r2SCAN on HSE06 geometries predicts that a pair made of the F interstitial and the H interstitial (F_i–H_i) in m-O2Zr (charge +1, spin 1/2, about C1 symmetry, nucleus: Zr with 7 O at 2.06 to 2.27 Å, 3.06 Å from the atom with the most spin) (remark: the isotropic part is numerically unsure by about 3 MHz; the isotropic part lacks core polarization; in a test radical the isotropic part was over 25% off the all-electron value) has an isotropic ⁹¹Zr HFCC of 3.41 MHz.
HSE predicts that substitutional La on the Hf site (La_Hf) in HfO4Zr (Pc) (polar orthorhombic phase, Hf and Zr in alternate (001) planes, charge 0, spin 1/2, about C1 symmetry, nucleus: Zr with 7 O at 2.05 to 2.23 Å, 3.18 Å from the atom with the most spin) (remark: a lower, rearranged state exists; the defect's images may have set the spin's place; the isotropic part is numerically unsure by about 3 MHz; the isotropic part lacks core polarization) has an isotropic ⁹¹Zr HFCC of 5.15 MHz.